Formula, Symmetry, Case, Theory, Remark, Result
As3Fe2TiZr3, #38, -, r2SCAN, -, magnetic moment 0.51 μB per atom
Co8NbTaW2, #156, "neutral cobalt vacancy (V(Co)) (site 2 of 4), 36-atom cell, from the pure elements", PBEsol, "doubtful: the cells may be in different spin or electronic states, so their differences needn't come from the stated change", formation energy 2.27 eV
CN2NbTi2, #107, "(1 0 0) facet, 9.1 Å film", r2SCAN, -, work function 3.21 eV
FeSi2, P4/mmm, "Sb substituting for Fe, 1 in 8", OFR2, -, density of states within about 0.4 eV of the Fermi level 0.289 states/eV per atom; spin polarisation near the Fermi level 18.58 %; net spin moment of the cell 5.663 μB; largest spin moment on one atom 0.861 μB
AsCoNi, #216, "(1 1 0) facet, 5.7 Å film", vdW-DF3-opt1, doubtful: it includes the strain energy of another functional's geometry, surface energy 1.60 J/m²
CHf2N2Nb2, #44, -, HSE03, -, calculated band gap 0.00 eV
As3Ga4In4Sb5, #1, "neutral gallium vacancy (V(Ga)) (site 2 of 4), 32-atom cell, from the pure elements", r2SCAN, doubtful, formation energy 2.61 eV
TiVMo2Pd2, Imma, -, SevenNet-0 (machine-learned potential), -, formation energy -0.36 eV per atom
InGaSSe, Pmn21, "(110) surface, 11.8 Å film", LDA, doubtful: it includes the strain energy of another functional's geometry, surface energy 0.35 J/m²
IrGe4, P3121, "Ca substituting for Ir, 1 in 6", rMS-RPBEl, doubtful: it includes the strain energy of another functional's geometry, substitution energy 2.47 eV
Sb2Sc2Se3Te3, #8, "two-dimensional crystal, 1 layer", HSEsol+SOC, doubtful, ionization energy 5.03 eV
Ca2Mg2Cu, R-3m, "(11-20) surface, 10.4 Å film", r2SCAN, -, surface energy 0.70 J/m²
Sc7Y, #225, "neutral scandium vacancy (V(Sc)) (next to 10 Sc and 2 Y), 32-atom cell", LDA, -, density of states within about 0.4 eV of the Fermi level 1.919 states/eV per atom
Se10Sn2Ti2Zr, #12, "two-dimensional crystal, 1 layer", r2SCAN+D3(BJ), -, mean distance to the nearest neighbour 2.608 Å; height between the outermost atoms 3.242 Å; lattice constant a 3.712 Å; lattice constant b 32.35 Å
Cs4SeTe5, #8, -, PET-OMAD-S+D3(BJ) (machine-learned potential), -, transverse speed of sound in a polycrystal 1.374 km/s; elastic Debye temperature 135.5 K
N5Nb4V, #187, "neutral nitrogen vacancy (Vac(N)) (site 1 of 3), 40-atom cell", r2SCAN+rVV10, -, density of states within about 0.4 eV of the Fermi level 0.212 states/eV per atom